r²SCAN+rVV10 predicts that the N adatom on β-Si3N4(10-10) bearing 4.5 NH2 and 4.5 NH groups per nm² (coverage 0.76 per nm², reacted: N2H2 (with NH2 from the surface, on Si)) (remark: not checked against measurements; other products may be lower) has a ΔE_ads, reactive, from the gas phase (exothermic < 0) of -2.50 eV.
rev-vdW-DF2//r²SCAN+rVV10 gives Si2H6 adsorbed at a hydroxylated wurtzite ZnO(0001) surface bearing 5.6 OH in bridging sites per nm² (coverage 0.92 per nm², reacted: split into 2 × SiH3 (on O), 1 Si-Si bond opened) (remark: not checked against measurements; electrons probably enter the slab's conduction band, so it's sensitive to the cell and method; the slab has an unscreened polarization field; other products may be lower) a ΔE_ads, reactive, from the gas phase (exothermic < 0) of -1.96 eV.
rev-vdW-DF2//r²SCAN+rVV10 predicts that MoF6/m-HfO2(001) (clean surface) (coverage 0.95 per nm², reacted: split into MoF4 (on Hf and O) and 2 × F (on Hf), 2 Mo-F bonds opened) (remark: not checked against measurements; the surface is metastable, as it has a lower form; other products may be lower) has a ΔE_ads, reactive, from the gas phase (exothermic < 0) of -4.77 eV.
HSE06-D3//r²SCAN+rVV10 gives MoF6 adsorbed on hydroxylated β-Ga2O3(010), with 5.8 terminal OH and 5.8 bridging OH per nm² (coverage 0.73 per nm², reacted: split into MoOF5 (with O from the surface, on Ga) and F (on Ga), 1 Mo-F bond opened) (remark: not checked against measurements; other products may be lower) a ΔE_ads, reactive, from the gas phase (exothermic < 0) of -1.56 eV.
ωB97M-V//r²SCAN+rVV10 gives HBr adsorption on GaAs(110) bearing Ga–OH and As–H terminations, one per top atom (coverage 0.74 per nm², reacted: split into Br (on Ga) and H (on O), 1 Br-H bond opened) (remark: not checked against measurements; the surface is metastable, as it has a lower form; other products may be lower) a ΔE_ads, reactive, from the gas phase (exothermic < 0) of -1.31 eV.